| formula | case | functional | remark | result |
|---|---|---|---|---|
| a-InGaZnO$_{4}$ (cooling rate 270 K/ps) | Ga atom (neighbours O at 1.83, 1.86, 1.86 and 1.88 Å; nearest metal Zn at 3.03 Å), quenched, defect-free, sample ID 2 | r²SCAN | not checked against measurements; a learned potential made the glass | initial-state Ga 1s core-level shift (CLS) from the mean Ga binding energy in the defect-free film 0.21 eV |
| amorphous Ga2O3 | Ga atom (bonded to 5 O; 2.96 Å from the defect) at an O vacancy (charge +2; the missing O was bonded to 3 Ga; nearest metals Ga at 2.4 Å, Ga at 2.4 Å, Ga at 3.0 Å, Ga at 3.2 Å and Ga at 3.5 Å) | r²SCAN | not checked against measurements; a learned potential made the glass; includes a lasting rearrangement of the glass; without the cell's charged background, about 0.2 eV higher per unit of positive charge; with the core hole its sign may differ | initial-state Ga 1s core-level shift (CLS) from the mean Ga binding energy in the defect-free film -0.06 eV; initial-state Ga 1s core-level binding energy shift relative to the same atom in the defect-free structure 0.17 eV |
| a-In–Ga–Zn–O with cation ratio In:Ga:Zn = 1:3:2 | Ga atom (with a share of the trapped electrons; neighbours O at 1.87, 1.89 and 1.94 Å; nearest metal Ga at 2.48 Å; 1.52 Å from the defect) at an O vacancy holding one H (charge -1; as H on metal; the missing O was bonded to 1 In and 2 Ga; nearest metals Ga at 1.5 Å, Ga at 1.7 Å, In at 2.7 Å, Zn at 3.1 Å and In at 3.5 Å) | r²SCAN | not checked against measurements; a learned potential made the glass; metals trap two of the electrons, and in HSE06 such forms are almost never as stable as charge +1; without the cell's charged background, about 0.2 eV higher per unit of positive charge; with the core hole its sign may differ | initial-state Ga 1s core-level shift (CLS) from the mean Ga binding energy in the defect-free film 0.01 eV; initial-state Ga 1s core-level binding energy shift relative to the same atom in the defect-free structure -0.01 eV |